Ag3 Al1 Sr2 [#8] was studied in PBEsol, where its mean radius of the first coordination shell around the silver site equals 3.099 Å.